With DFT (r2SCAN), we obtain for LiNb$_{3}$O$_{8}$ [P2$_{1}$/c, #14] a mean high-frequency relative permittivity of 5.161 and a static refractive index n(0) averaged over directions of 2.272.
With DFT (r2SCAN), we obtain for La2AlGaO6 [P21/c] a mean high-frequency relative permittivity of 4.483 and a static refractive index n(0) averaged over directions of 2.117.
Calculations on Sn$_{2}$GeSi$_{3}$N$_{8}$ [Cc, #9] with r2SCAN+D3(BJ) yield a mean high-frequency relative permittivity of 4.683 and a static refractive index n(0) averaged over directions of 2.164.
With AK13, we obtain for LiAgGa$_{2}$S$_{4}$ [I-4, #82] a mean high-frequency relative permittivity of 4.621 and a static refractive index n(0) averaged over directions of 2.150.
With EV93, we obtain for IrSF [P3m1, #156] a mean high-frequency relative permittivity of 8.880, a static refractive index n(0) averaged over directions of 2.980 and an extraordinary minus ordinary refractive index of -1.399.
With N12, we obtain for SrZnOTe [P63mc] a mean high-frequency relative permittivity of 5.935 and a static refractive index n(0) averaged over directions of 2.436.
Calculations on Al$_{2}$MoO$_{6}$ [P4$_{2}$/mnm, #136] with DFT (PBEsol) (remark: doubtful) yield a mean high-frequency relative permittivity of 5.794 and a static refractive index n(0) averaged over directions of 2.407.
With DFT (PBEsol), we obtain for Ge$_{2}$SnN$_{4}$ [R3m, #160] (remark: doubtful) a mean high-frequency relative permittivity of 7.652 and a static refractive index n(0) averaged over directions of 2.766.
With DFT (PBEsol), we obtain for ZnSnWO6 [P-31c] a mean high-frequency relative permittivity of 5.766, a static refractive index n(0) averaged over directions of 2.401 and an extraordinary minus ordinary refractive index of -0.102.
With DFT (PBEsol), we obtain for HfMoO$_{5}$ [C2/c, #15] (remark: doubtful: it relaxed to a cell whose proportions differ from the given one's by over 8%) a mean high-frequency relative permittivity of 3.874 and a static refractive index n(0) averaged over directions of 1.968.
Calculations on Rb5AuO2Te [P4/mmm] with DFT (PBEsol) yield a mean high-frequency relative permittivity of 3.485 and a static refractive index n(0) averaged over directions of 1.867.
Calculations on Ga$_{4}$B$_{2}$N$_{4}$AsP [Cm, #8] with DFT (PBEsol) (remark: doubtful) yield a mean high-frequency relative permittivity of 8.149 and a static refractive index n(0) averaged over directions of 2.855.